Calculated properties

DFT (PBEsol) gives cubic AsB a Poisson's ratio (Voigt–Reuss–Hill average) of 0.152, a speed of sound (longitudinal, polycrystalline) of 7.720 km/s, an isotropic aggregate V_S of 4.947 km/s and a Debye temperature from elastic wave velocities of 677.2 K. Experimentally, it has a Poisson's ratio of 0.22 (cubic) and a Debye temperature of 800 K (zincblende).
SG4 gives OScY3 [Pm-3m] a Poisson's ratio (Voigt–Reuss–Hill average) of 0.319.
DFT (PBEsol) predicts that full-Heusler AuBiSr2 has a Poisson's ratio (Voigt–Reuss–Hill average) of 0.260, a speed of sound (longitudinal, polycrystalline) of 2.999 km/s, an isotropic aggregate V_S of 1.707 km/s and a Debye temperature from elastic wave velocities of 181.2 K.
DFT (PBEsol) predicts that Cu4LiTi [F-43m] has a Poisson's ratio (Voigt–Reuss–Hill average) of 0.305, a speed of sound (longitudinal, polycrystalline) of 5.459 km/s, an isotropic aggregate V_S of 2.890 km/s and a Debye temperature from elastic wave velocities of 410.6 K.
BEEF-vdW predicts that Ir7V [Fm-3m] has a Poisson's ratio (Voigt–Reuss–Hill average) of 0.229, a speed of sound (longitudinal, polycrystalline) of 5.455 km/s, an isotropic aggregate V_S of 3.233 km/s and a Debye temperature from elastic wave velocities of 438.0 K.
DFT (PBEsol) predicts that LiRhSiTi [F-43m] has a Poisson's ratio (Voigt–Reuss–Hill average) of 0.268, a speed of sound (longitudinal, polycrystalline) of 6.942 km/s, an isotropic aggregate V_S of 3.910 km/s and a Debye temperature from elastic wave velocities of 552.5 K.
DFT (LDA) predicts that Hf3MgN [Pm-3m] has a Poisson's ratio (Voigt–Reuss–Hill average) of 0.288, a speed of sound (longitudinal, polycrystalline) of 4.805 km/s, an isotropic aggregate V_S of 2.621 km/s and a Debye temperature from elastic wave velocities of 339.4 K.
DFT (PBEsol) gives Mo5Ta3 [Im-3m] a Poisson's ratio (Voigt–Reuss–Hill average) of 0.326, a speed of sound (longitudinal, polycrystalline) of 5.438 km/s, an isotropic aggregate V_S of 2.764 km/s and a Debye temperature from elastic wave velocities of 365.6 K.
DFT (PBEsol) predicts that Pt2TaZn [Pmm2] has a Poisson's ratio (Voigt–Reuss–Hill average) of 0.358, a speed of sound (longitudinal, polycrystalline) of 4.310 km/s, an isotropic aggregate V_S of 2.026 km/s and a Debye temperature from elastic wave velocities of 273.6 K.
rev-vdW-DF2 gives BIn3N4 [P-43m] a Poisson's ratio (Voigt–Reuss–Hill average) of 0.296, a speed of sound (longitudinal, polycrystalline) of 6.251 km/s, an isotropic aggregate V_S of 3.367 km/s and a Debye temperature from elastic wave velocities of 477.5 K.
DFT (PBEsol) gives cubic KO3Ta a Poisson's ratio (Voigt–Reuss–Hill average) of 0.239, a speed of sound (longitudinal, polycrystalline) of 7.330 km/s, an isotropic aggregate V_S of 4.291 km/s and a Debye temperature from elastic wave velocities of 607.6 K. Experimentally, it has a Poisson's ratio of 0.27 and a Debye temperature of 594 K (cubic perovskite, from elastic constants).
DFT (PBEsol) gives MnNiIrPt [Pmmm] a Poisson's ratio (Voigt–Reuss–Hill average) of 0.281, a speed of sound (longitudinal, polycrystalline) of 5.245 km/s, an isotropic aggregate V_S of 2.896 km/s and a Debye temperature from elastic wave velocities of 409.5 K.